Computed values

With LAK on r2SCAN geometries, we obtain for an O atom (bonded to 3 Ga; 3.65 Å from the defect) at an O vacancy holding two H (charge +2; as one H on metal and a hydroxyl; the missing O was bonded to 3 Ga; nearest metals Ga at 1.6 Å, Ga at 2.6 Å, Ga at 3.0 Å, Ga at 3.3 Å and Ga at 3.3 Å) in amorphous Ga-Zn oxide (Ga:Zn = 5:1) (remark: such values missed their lab check; a learned potential made the glass) a ¹⁷O quadrupole coupling constant (C_Q) of 4.81 MHz. Calculations on a Ga atom (bonded to 5 O; 2.80 Å from the defect) at an O vacancy holding two H (charge +2; as one H on metal and a hydroxyl; the missing O was bonded to 1 In, 1 Ga and 1 Zn; nearest metals Ga at 2.0 Å, In at 2.2 Å, Zn at 2.2 Å, Ga at 3.2 Å and Ga at 3.8 Å) in amorphous In-Ga-Zn oxide (In:Ga:Zn = 1:4:1) with HSE06 on r2SCAN geometries (remark: such values missed their lab check; a learned potential made the glass) yield a C_Q (e²qQ/h) of ⁷¹Ga of 18.0 MHz. With DFT (LDA), we obtain for a bilayer of α-In2Se3-type Al2Te3 (fourfold side down) sliding from AbBcA BaAcB to AbBcA CbBaC stacking (stacking listed bottom to top, anions in uppercase) (remark: not checked against measurements; rough, as the gap is nearly or fully closed) a Δ(V_vac,top − V_vac,bottom) of 31.7 mV, a switchable 2D sheet polarization (half the size of the change in dipole per area normal to the plane) of 0.140 pC/m and a peak interlayer shear stress (out of AbBcA BaAcB stacking) of 315 MPa. With hybrid DFT (HSE06), we obtain for Sc at the Si position adjacent to a H interstitial in 4H-SiC (quasi-cubic (k) Si site, total magnetic moment 1 μB for q = -1 and 0 μB for q = -2, metastable configuration for q = -1) (remark: one charge is never the lowest (negative U); such values missed their lab check) a full width at half maximum of the emission band at 0 K for electron capture at charge -1 of 0.51 eV and a PL FWHM (0 K, hole capture, initial charge -2) of 0.33 eV.